Computed values

## Ba$_3$ZnTiWO$_9$ (P6$_3$mc)
DFT-r2SCAN results
size of the Ti NMR quadrupolar coupling C$_Q$: 13.1 MHz
Ti NQR frequency ν$_{NQR}$ (highest line): 2.81 MHz
tungsten electric field gradient (V$_{zz}$): -0.04 ×10²¹ V/m²
η$_Q$(W): 0.00

## Sc-Mn-Fe compound Sc$_2$MnFe$_2$ (Pmmn)
DFT-r2SCAN results
size of the Mn NMR quadrupolar coupling C$_Q$: 35.1 MHz
Mn NQR frequency ν$_{NQR}$ (highest line): 10.0 MHz
iron electric field gradient (V$_{zz}$): -5.68 ×10²¹ V/m²
η$_Q$(Fe): 0.56

## Na2ZnSbH (P21/m)
DFT-r2SCAN results
size of the Sb NMR quadrupolar coupling C$_Q$: 118 MHz
Sb NQR frequency ν$_{NQR}$ (highest line): 34.7 MHz
hydrogen electric field gradient (V$_{zz}$): 0.87 ×10²¹ V/m²
η$_Q$(H): 0.03
size of the H NMR quadrupolar coupling C$_Q$: 0.060 MHz
H NQR frequency ν$_{NQR}$ (highest line): 0.045 MHz

## BaCeCuSeS$_2$ (Cmcm)
r2SCAN+rVV10 results
size of the Cu NMR quadrupolar coupling C$_Q$: 12.0 MHz
Cu NQR frequency ν$_{NQR}$ (highest line): 6.28 MHz
selenium electric field gradient (V$_{zz}$): -10.5 ×10²¹ V/m²
η$_Q$(Se): 0.84
sulfur electric field gradient (V$_{zz}$): 5.26 ×10²¹ V/m²
η$_Q$(S): 0.01

## Na$_3$Pt$_4$Ge$_4$ (sodium platinum germanide) (I$\bar{4}$3m)
DFT-r2SCAN results
size of the Ge NMR quadrupolar coupling C$_Q$: 74.8 MHz
Ge NQR frequency ν$_{NQR}$ (highest line): 12.5 MHz

## La-Fe-Ni compound La$_2$Fe$_3$Ni (R$\bar{3}$m)
DFT-r2SCAN results
size of the Ni NMR quadrupolar coupling C$_Q$: 7.10 MHz
Ni NQR frequency ν$_{NQR}$ (highest line): 3.55 MHz
iron electric field gradient (V$_{zz}$): -7.45 ×10²¹ V/m²
η$_Q$(Fe): 0.34

## Sr-Ca-Pd-Cu compound SrCaPdCu (Amm2)
DFT-r2SCAN results
size of the Ca NMR quadrupolar coupling C$_Q$: 1.44 MHz
Ca NQR frequency ν$_{NQR}$ (highest line): 0.284 MHz
palladium electric field gradient (V$_{zz}$): -4.05 ×10²¹ V/m²
η$_Q$(Pd): 0.73
size of the Pd NMR quadrupolar coupling C$_Q$: 64.6 MHz
Pd NQR frequency ν$_{NQR}$ (highest line): 17.9 MHz

## CeGdCu$_2$O$_2$Se$_2$ (P4mm)
DFT-r2SCAN results
size of the Cu NMR quadrupolar coupling C$_Q$: 2.62 MHz
Cu NQR frequency ν$_{NQR}$ (highest line): 1.31 MHz
oxygen electric field gradient (V$_{zz}$): -1.06 ×10²¹ V/m²
η$_Q$(O): 0.32
size of the O NMR quadrupolar coupling C$_Q$: 0.654 MHz
O NQR frequency ν$_{NQR}$ (highest line): 0.192 MHz

## C$_3$H$_3$MnNaO$_6$ (P2$_1$3)
r2SCAN+U+rVV10 results
size of the Mn NMR quadrupolar coupling C$_Q$: 7.30 MHz
Mn NQR frequency ν$_{NQR}$ (highest line): 2.19 MHz
hydrogen electric field gradient (V$_{zz}$): 2.50 ×10²¹ V/m²
η$_Q$(H): 0.04
size of the H NMR quadrupolar coupling C$_Q$: 0.173 MHz
H NQR frequency ν$_{NQR}$ (highest line): 0.131 MHz

## La$_2$Co$_3$NiAs$_4$ (lanthanum cobalt nickel arsenide) (P$\bar{4}$m2)
DFT-r2SCAN results
size of the Ni NMR quadrupolar coupling C$_Q$: 11.7 MHz
Ni NQR frequency ν$_{NQR}$ (highest line): 5.83 MHz

## Ag$_2$PbTiF$_8$ (silver lead titanium fluoride) (P2/m)
DFT-r2SCAN results
size of the Ti NMR quadrupolar coupling C$_Q$: 25.5 MHz
Ti NQR frequency ν$_{NQR}$ (highest line): 5.28 MHz

## Ag$_3$CuS$_2$ (silver copper sulfide) (I4$_1$/a)
DFT-r2SCAN results
size of the S NMR quadrupolar coupling C$_Q$: 5.76 MHz
S NQR frequency ν$_{NQR}$ (highest line): 3.27 MHz

## C10H22MgO2 (C2/c)
r2SCAN+rVV10 results
size of the O NMR quadrupolar coupling C$_Q$: 11.6 MHz
O NQR frequency ν$_{NQR}$ (highest line): 3.20 MHz

## GaGeMoO$_6$ (P4$_2$nm)
r2SCAN+U results
size of the Ge NMR quadrupolar coupling C$_Q$: 12.9 MHz
Ge NQR frequency ν$_{NQR}$ (highest line): 2.11 MHz
molybdenum electric field gradient (V$_{zz}$): 10.3 ×10²¹ V/m²
η$_Q$(Mo): 0.79
size of the Mo NMR quadrupolar coupling C$_Q$: 5.46 MHz
Mo NQR frequency ν$_{NQR}$ (highest line): 1.49 MHz

## ScSbTe (Pnma)
r2SCAN+rVV10 results
size of the Sb NMR quadrupolar coupling C$_Q$: 454 MHz
Sb NQR frequency ν$_{NQR}$ (highest line): 136 MHz
tellurium electric field gradient (V$_{zz}$): -5.34 ×10²¹ V/m²
η$_Q$(Te): 0.79

## K2NiWO2(PO4)2 (P41212)
r2SCAN+U results
size of the Ni NMR quadrupolar coupling C$_Q$: 8.41 MHz
Ni NQR frequency ν$_{NQR}$ (highest line): 4.22 MHz
tungsten electric field gradient (V$_{zz}$): 25.1 ×10²¹ V/m²
η$_Q$(W): 0.68
phosphorus electric field gradient (V$_{zz}$): 3.33 ×10²¹ V/m²
η$_Q$(P): 0.82

## BiInO$_4$ (bismuth indium oxide) (P2/c)
DFT-r2SCAN results
size of the In NMR quadrupolar coupling C$_Q$: 81.6 MHz
In NQR frequency ν$_{NQR}$ (highest line): 13.2 MHz

## Y$_4$GaGeTe$_2$ (P2/m)
r2SCAN+rVV10 results
size of the Ge NMR quadrupolar coupling C$_Q$: 15.5 MHz
Ge NQR frequency ν$_{NQR}$ (highest line): 2.57 MHz

## Hf2MoZn (P4/mmm)
DFT-r2SCAN results
size of the Mo NMR quadrupolar coupling C$_Q$: 5.28 MHz
Mo NQR frequency ν$_{NQR}$ (highest line): 1.58 MHz
zinc electric field gradient (V$_{zz}$): -2.12 ×10²¹ V/m²
η$_Q$(Zn): 0.00
size of the Zn NMR quadrupolar coupling C$_Q$: 6.26 MHz
Zn NQR frequency ν$_{NQR}$ (highest line): 1.88 MHz

## GeVMoO$_6$ (Pc)
r2SCAN+U results
size of the V NMR quadrupolar coupling C$_Q$: 9.86 MHz
V NQR frequency ν$_{NQR}$ (highest line): 2.10 MHz
molybdenum electric field gradient (V$_{zz}$): -9.98 ×10²¹ V/m²
η$_Q$(Mo): 0.23
size of the Mo NMR quadrupolar coupling C$_Q$: 5.31 MHz
Mo NQR frequency ν$_{NQR}$ (highest line): 1.58 MHz

## Bi2NiAlO6 (R3)
r2SCAN+U results
size of the Ni NMR quadrupolar coupling C$_Q$: 1.24 MHz
Ni NQR frequency ν$_{NQR}$ (highest line): 0.718 MHz

## SrCaRu$_2$O$_8$ (strontium calcium ruthenium oxide) (P$\bar{3}$m1)
DFT-r2SCAN results
size of the Ca NMR quadrupolar coupling C$_Q$: 2.87 MHz
Ca NQR frequency ν$_{NQR}$ (highest line): 0.615 MHz
ruthenium electric field gradient (V$_{zz}$): 3.42 ×10²¹ V/m²
η$_Q$(Ru): 0.03
size of the Ru NMR quadrupolar coupling C$_Q$: 38.0 MHz
Ru NQR frequency ν$_{NQR}$ (highest line): 11.4 MHz

## KLiAgI$_3$ (potassium lithium silver iodide) (P2$_1$/m)
r2SCAN+rVV10 results
size of the Li NMR quadrupolar coupling C$_Q$: 0.036 MHz
Li NQR frequency ν$_{NQR}$ (highest line): 0.020 MHz
silver electric field gradient (V$_{zz}$): 2.77 ×10²¹ V/m²
η$_Q$(Ag): 0.67

## Sr$_2$CuInO$_3$S (P4/nmm)
DFT-r2SCAN results
size of the In NMR quadrupolar coupling C$_Q$: 169 MHz
In NQR frequency ν$_{NQR}$ (highest line): 28.1 MHz
sulfur electric field gradient (V$_{zz}$): -0.88 ×10²¹ V/m²
η$_Q$(S): 0.00
size of the S NMR quadrupolar coupling C$_Q$: 1.47 MHz
S NQR frequency ν$_{NQR}$ (highest line): 0.735 MHz

## Na$_2$Hf$_2$SnTe$_6$ (sodium hafnium tin telluride) (C2/m)
r2SCAN+rVV10 results
size of the Hf NMR quadrupolar coupling C$_Q$: 190 MHz
Hf NQR frequency ν$_{NQR}$ (highest line): 39.6 MHz
tin electric field gradient (V$_{zz}$): -4.03 ×10²¹ V/m²
η$_Q$(Sn): 0.33

## SrBiFeO$_4$ (strontium bismuth iron oxide) (P2$_1$/m)
r2SCAN+U results
size of the Bi NMR quadrupolar coupling C$_Q$: 567 MHz
Bi NQR frequency ν$_{NQR}$ (highest line): 94.5 MHz
iron electric field gradient (V$_{zz}$): -6.08 ×10²¹ V/m²
η$_Q$(Fe): 0.24

## Hf-Ni-Al compound Hf$_2$Ni$_6$Al (P$\bar{3}$m1)
DFT-r2SCAN results
size of the Ni NMR quadrupolar coupling C$_Q$: 8.89 MHz
Ni NQR frequency ν$_{NQR}$ (highest line): 4.65 MHz
aluminum electric field gradient (V$_{zz}$): -2.06 ×10²¹ V/m²
η$_Q$(Al): 0.00
size of the Al NMR quadrupolar coupling C$_Q$: 7.29 MHz
Al NQR frequency ν$_{NQR}$ (highest line): 2.19 MHz

## CaMgGa2 (P4/mmm)
DFT-r2SCAN results
size of the Mg NMR quadrupolar coupling C$_Q$: 0.307 MHz
Mg NQR frequency ν$_{NQR}$ (highest line): 0.092 MHz
gallium electric field gradient (V$_{zz}$): -3.47 ×10²¹ V/m²
η$_Q$(Ga): 0.00
size of the Ga NMR quadrupolar coupling C$_Q$: 14.4 MHz
Ga NQR frequency ν$_{NQR}$ (highest line): 7.18 MHz

## CaLaC4 (C2/m)
DFT-r2SCAN results
size of the La NMR quadrupolar coupling C$_Q$: 65.0 MHz
La NQR frequency ν$_{NQR}$ (highest line): 13.9 MHz

## AlSCl (C2/m)
r2SCAN+rVV10 results
size of the S NMR quadrupolar coupling C$_Q$: 5.80 MHz
S NQR frequency ν$_{NQR}$ (highest line): 3.28 MHz
chlorine electric field gradient (V$_{zz}$): 13.0 ×10²¹ V/m²
η$_Q$(Cl): 0.14
size of the Cl NMR quadrupolar coupling C$_Q$: 25.7 MHz
Cl NQR frequency ν$_{NQR}$ (highest line): 12.9 MHz

## Ba2MgAu3Ge4 (P-4m2)
DFT-r2SCAN results
size of the Mg NMR quadrupolar coupling C$_Q$: 3.43 MHz
Mg NQR frequency ν$_{NQR}$ (highest line): 1.03 MHz

## Hf-Nb-Pd compound HfNb$_2$Pd$_9$ (I4/mmm)
DFT-r2SCAN results
size of the Nb NMR quadrupolar coupling C$_Q$: 27.5 MHz
Nb NQR frequency ν$_{NQR}$ (highest line): 4.59 MHz